adsorbate-free Ta(110), reaction SiH3(NiPr2) → SiH3* + NiPr2* (dissociative adsorption), 1.23 nm² slab cell; r2SCAN+rVV10; ΔZPE‡ (transition state minus adsorbed state): -0.05 eV; zero-point energy correction to the transition-state energy relative to the separated reactants: -0.11 eV; change in the pre-reaction adsorption energy on including ZPE: -0.06 eV
otherwise clean InP(111)A-2×2, reaction CH3* + H* → CH4(g) (recombinative desorption) at two bonded surface atoms (In-CH3 and P-H), 1.80 nm² cell; r2SCAN+rVV10; zero-point correction to the activation barrier: -0.10 eV; ZPE(separated products) − ZPE(initial state): 0.04 eV
β-Si3N4(0001) with 6.0 Cl and 6.0 NH per nm², etch step (*N)2SiCl2 + HF(g) → (*N)SiCl2F + *NH (HF breaking the Si-N back bond; once the site has reacted with 1 HCl; the site also has a dative bond to *NH2), 1.50 nm² cell; r2SCAN+rVV10; ΔZPE‡ (relative to the adsorbed state): -0.07 eV; ZPE correction to the transition-state energy relative to the separated reactants: 0.01 eV
clean InN(0001)-2×2 with In adatoms, reaction Al(CH3)3(g) → Al(CH3)2* + CH3* (dissociative adsorption; Al(CH3)2 goes to the In rest atom and CH3 to the In adatom) at an adatom and the nearest rest atom (bare In and bare In), 1.30 nm² cell; r2SCAN+rVV10; ΔZPE‡ (transition state minus adsorbed state): -0.03 eV; zero-point energy correction to the transition-state energy relative to the separated reactants: -0.01 eV; change in the pre-reaction adsorption energy on including ZPE: 0.01 eV; change in zero-point energy from the separated reactants to the product: -0.01 eV
InF$_{3}$ (01-12), ligand transfer F* + B(CH3)3 → CH3* + BF(CH3)2, which hands CH3 to a top In atom (originally bonded to 6 F), lateral cell area of 1.17 nm²; r2SCAN+rVV10; zero-point energy correction to the activation barrier, relative to the adsorbed state: -0.03 eV; zero-point energy correction to the transition-state energy, relative to the separated reactants: 0.00 eV; ZPE contribution to the adsorption energy of the unreacted adsorbed state: 0.02 eV; zero-point vibrational energy correction to the overall reaction energy, separated reactants to separated products: -0.01 eV
otherwise unpassivated GaN(10-10) surface, reaction Ga(CH3)3(g) + NH2* → NH(Ga(CH3)2)* + CH4(g) (exchange with a surface group; the two bonds swap partners) at a surface Ga atom, N-H at a neighbouring site, 1.32 nm² periodic surface cell; r2SCAN+rVV10 (remark: the saddle covers only a later part of the step); zero-point vibrational correction to E$_{a}$, from the start of the path: -0.18 eV; zero-point energy correction to the transition-state energy relative to the separated reactants: -0.05 eV
Ge(111), with one H on each top Ge atom, reaction Ge-H* + InMe3 → Ge-InMe2* + CH4 (ligand exchange on a hydrogen-ended surface), 1.25 nm² cell; r2SCAN+rVV10; ΔZPE‡ (transition state minus adsorbed state): -0.01 eV; zero-point energy correction to the transition-state energy relative to the separated reactants: 0.01 eV; change in the pre-reaction adsorption energy on including ZPE: 0.02 eV; zero-point vibrational energy (ZPVE) correction to the reaction energy between separated reactants and separated products: 0.10 eV
low-cristobalite SiO$_{2}$(101) carrying 4.9 single (Q³) SiOH groups per 100 Å², reaction Ta-O-H* + InMe3 → Ta-O-InMe2* + CH4 (next cycle's ligand exchange; following O-H* + TaCl5 → O-TaCl4* + HCl and then O-TaCl4* + H2O → O-TaCl3(OH)* + HCl and then O-TaCl3(OH)* + H2O → O-TaCl2(OH)2* + HCl and then O-TaCl2(OH)2* + H2O → O-TaCl(OH)3* + HCl and then O-TaCl(OH)3* + H2O → O-Ta(OH)4* + HCl; the grafted Ta is bonded to one O and one OH of the surface), periodic cell with a 1.63 nm² cross section; r2SCAN+rVV10; zero-point correction to the barrier height measured from the adsorbed reactants: -0.06 eV; zero-point energy correction to the transition-state energy relative to the separated reactants: -0.01 eV; vibrational zero-point contribution to the adsorption energy ΔE$_{ads}$ in the pre-reaction complex: 0.05 eV; change in zero-point energy from isolated reactants to isolated products: 0.07 eV
otherwise hydrogen-terminated Si(001) 2x1 surface, reaction PCl3(g) → PCl2* + Cl* (dissociative adsorption) at neighbouring atoms of two dimers in one row (bare Si and bare Si), 2.36 nm² slab cell; r2SCAN+rVV10; ΔZPE‡ (transition state minus adsorbed state): -0.01 eV; zero-point energy correction to the transition-state energy relative to the separated reactants: 0.02 eV; change in the pre-reaction adsorption energy on including ZPE: 0.03 eV; change in zero-point energy from the separated reactants to the product: 0.04 eV
adsorbate-free Ag(111), reaction H2 → H* + H* (dissociative adsorption), 1.15 nm² slab cell; r2SCAN+rVV10; ΔZPE‡ (transition state minus adsorbed state): -0.10 eV; zero-point energy correction to the transition-state energy relative to the separated reactants: -0.07 eV; change in the pre-reaction adsorption energy on including ZPE: 0.02 eV; change in zero-point energy from the separated reactants to the product: -0.01 eV
adsorbate-free GaAs(001)-β2(2×4), reaction PH2C(CH3)3(g) → PHC(CH3)3* + H* (dissociative adsorption) at the two atoms of one dimer (bare As and bare As), top-layer dimer, 2.55 nm² cell; r2SCAN+rVV10 (remark: the adsorbed state is at another site); ΔZPE‡ (transition state minus adsorbed state): -0.05 eV; change in the pre-reaction adsorption energy on including ZPE: 0.02 eV
amorphous Si$_{2}$N$_{2}$O with NH$_{2}$, OH and NH surface densities of 1.7, 3.4 and 3.4 nm⁻², respectively, etch step (*N)(*O)2Si(NH2) + HF(g) + HF(g) → (*N)(*O)2SiF + HF(g) + NH3(g) (HF replacing NH2, with a second HF as the proton's relay), central Si with r(Si–O) = 1.63, 1.64 Å and r(Si–N) = 1.71, 1.72 Å before reaction, scissile bond 1.71 Å, A$_{cell}$ = 1.18 nm²; r2SCAN+rVV10 (remark: one patch of a glass that a learned potential made; one site of one small amorphous model; the saddle covers only a later part of the step; the surface is metastable, as it has a lower form); ΔZPE‡ (relative to the adsorbed state): 0.10 eV; ZPE correction to the transition-state energy relative to the separated reactants: 0.25 eV
TiN(100) surface, no adsorbates or surface termination groups, reaction SiH2I2 → SiH2I* + I* (dissociative adsorption), 1.16 nm² slab cell; r2SCAN+rVV10 (remark: its electronic state is in doubt); ΔZPE‡ (transition state minus adsorbed state): -0.01 eV; zero-point energy correction to the transition-state energy relative to the separated reactants: -0.03 eV; change in the pre-reaction adsorption energy on including ZPE: -0.02 eV; change in zero-point energy from the separated reactants to the product: -0.02 eV
otherwise H-covered Si0.75Ge0.25(001)-2×1, strained to the lattice of Si (−1.0%), reaction Cl* + H* → HCl(g) (recombinative desorption) at neighbouring atoms of two dimers in one row (Si-Cl and Ge-H), 2.36 nm² cell; r2SCAN+rVV10 (remark: one random arrangement of the alloy; the saddle may be that of another motion); zero-point correction to the activation barrier: -0.05 eV
fluorinated wz-ZnO(10-10), 11.9 F nm⁻², ligand transfer F* + ZrCl4 → Cl* + ZrFCl3, which hands Cl to a top Zn atom (originally bonded to 4 F and 1 O), lateral cell area of 1.34 nm²; r2SCAN+rVV10 (remark: other bonds change too; the surface is metastable, as it has a lower form); zero-point energy correction to the activation barrier, relative to the adsorbed state: -0.02 eV; ZPE contribution to the adsorption energy of the unreacted adsorbed state: 0.05 eV
adsorbate-free Nb(110), reaction WCl5 → WCl4* + Cl* (dissociative adsorption), 1.23 nm² slab cell; r2SCAN+rVV10; ΔZPE‡ (transition state minus adsorbed state): -0.01 eV; zero-point energy correction to the transition-state energy relative to the separated reactants: 0.01 eV; change in the pre-reaction adsorption energy on including ZPE: 0.02 eV